Calculated properties

With DFT (LDA), we obtain for trigonal HfTiVN3 (P3m1) (at a pressure of 4 GPa) a D(E) averaged from about 0.2 eV below to about 0.2 eV above E_F of 0.488 states/eV per atom.
Calculations on Sn3MoSe4Te4 (P3m1) with rev-vdW-DF2 yield a ρ_calc of 6.637 g cm⁻³, a mean distance to the closest neighbouring atom of 2.834 Å, an a of 3.768 Å, a unit-cell edge length c of 26.01 Å and an avg. NN distance at the Sn site (6 neighbors) of 2.980 Å.
Calculations on a sheet of WTe2 with WC yield a D(E) averaged from about 0.2 eV below to about 0.2 eV above E_F of 0.163 states/eV per atom.
With GFN1-xTB (tight binding), we obtain for monoclinic W3S5Se (Cm) ((001) plane strained biaxially by +2%) a V/N of 17.8 Å³/atom.
With SevenNet-0 (machine-learned potential), we obtain for tetragonal Ru2Co3Ni3 (P4mm) a V/N of 11.5 Å³/atom.
Calculations on hexagonal KCoNiIn9 (P-6m2) ((10-10) plane strained biaxially by +1.2%) with DFT (PBE) yield an E(ε) − E(0) of 1.550 meV atom⁻¹ and a mean in-plane stress σ_∥ (positive = tensile) of 0.880 GPa.
With DFT (PBE), we obtain for a sheet of Sc2Ge2S5 a VBM depth below vacuum of 6.08 eV.
Calculations on hexagonal MoN (P6_3/mmc) (+0.8% [0001] uniaxial strain) with DFT (PBEsol) yield an E(ε) − E(0) of 1.298 meV atom⁻¹ and an axial stress under uniaxial loading (tensile positive) of 5.452 GPa.
Calculations on orthorhombic BiSbS2I2 (Pmn2_1) (+0.5% [100] uniaxial strain) with DFT (LDA) yield a V/N of 28.0 Å³/atom.
With AM05, we obtain for rhombohedral Li4Tl2CSe (R-3m) a formation energy per atom of 0.08 eV atom⁻¹.
With DFT (r2SCAN), we obtain for face-centered cubic Co a magnetic moment of 1.85 μB per atom. When it is measured, the saturation moment per atom is 1.74 μB (fcc, saturation magnetization).
Calculations on trigonal Ga2PSb (P3m1) (keeping the In2PSb lattice) with MS2 yield a calculated band gap E_g of 0.00 eV.
With DFT (PBE), we obtain for triclinic Mg2Zn2Si4P3N5 (P1) (+1% [100] uniaxial strain) a harmonic mean of the directional hole effective masses of 2.174 mₑ, an E(ε) − E(0) of 1.054 meV atom⁻¹ and an axial stress under uniaxial loading (tensile positive) of 2.437 GPa.
Calculations on CO2 (P42/mnm) with DFT (PBEsol) yield a formation energy per atom of 0.01 eV atom⁻¹.
With HSEsol, we obtain for monoclinic ScInGa2Al2N6 (Cm) a calculated band gap E_g of 3.18 eV.
With MACE-MPA-0 (machine-learned potential), we obtain for HfVTiO6 (P3m1) a bulk modulus B of 244 GPa.